Simulation summary

## SrClBr (R-3m, no. 166), keeping the BaClBr lattice
SevenNet-0 (machine-learned potential) results
minimum optical phonon frequency ω_min at the Γ point (imaginary modes negative): 38.45 1/cm

## blue gold (In2Au), -0.8% uniaxial strain parallel to [111]
HISS results
minimum optical phonon frequency ω_min at the Γ point (imaginary modes negative): 115.8 1/cm

## PbSr3Te4 (Pmmm, no. 47)
PBEsol results
minimum optical phonon frequency ω_min at the Γ point (imaginary modes negative): 33.56 1/cm
average electronic part of the relative permittivity: 8.663
orientationally averaged refractive index in the long-wavelength limit: 2.943

## RuNb2 (P-3m1, no. 164), under 2 GPa
PET-OMAD-S (machine-learned potential) results
minimum optical phonon frequency ω_min at the Γ point (imaginary modes negative): 157.3 1/cm